Simulation summary

When CsRbAu6Se4 [Cm] is calculated with HSE06 hybrid DFT (remark: doubtful: the gap is so narrow that the bands may be crossed or inverted), the calculated smallest direct gap is 0.461 eV.